Calculations on R-3m Ti5Al2C3(0001) on C2/m As2Te3(100) with r2SCAN+rVV10 with HSE06 band edges (remark: this method failed a lab check: a barrier's change between two metals on one substrate) yield an electron barrier of 0.539 eV and a hole barrier of 0.126 eV.

With r2SCAN+rVV10 with HSE06 band edges, we obtain for the Ru(0001)/LiF(001) (rock salt structure) interface an electron barrier of 6.69 eV.

Calculations on the Tb/CdTe(001) contact with r2SCAN with HSE06 band edges (remark: this method failed a lab check: a barrier's change between two contacts on one III–V crystal; this method failed a lab check: a barrier's change between two nitrides or other such compounds on Si or Ge; 4f levels left out) yield an electron barrier of 0.118 eV and a hole barrier of 1.13 eV.

Calculations on the Zr(0001)/1L-GeS contact with r2SCAN+rVV10 with HSE06 band edges (remark: the sheet didn't stay whole; this method failed a lab check: a barrier's change between two contacts, against spectra) yield an electron barrier of 1.20 eV and a hole barrier of 1.20 eV.

Calculations on a-Si0.7Sn0.3O2/4H-SiC with r2SCAN with hybrid band edges (remark: a learned potential made the glass; this method failed a lab check: barrier for electrons) yield an electron barrier of 0.592 eV.

With r2SCAN with hybrid band edges, we obtain for a-Hf0.6Ba0.4O1.6/4H-SiC (remark: a learned potential made the glass; this method failed a lab check: barrier for electrons) an electron barrier of 0.399 eV.

Calculations on a Ru(0001) contact on AlAs(111)A with r2SCAN+rVV10 with HSE06 band edges (remark: this method failed a lab check: a barrier's change between two metals on one substrate) yield an electron barrier of 0.618 eV and a hole barrier of 1.36 eV.

Calculations on Fm-3m Al(100) on Pnma CaTiO3(010) with r2SCAN+rVV10 with HSE06 band edges (remark: this method failed a lab check: a barrier's change between two metals on one substrate) yield an electron barrier of 0.235 eV and a hole barrier of 3.69 eV.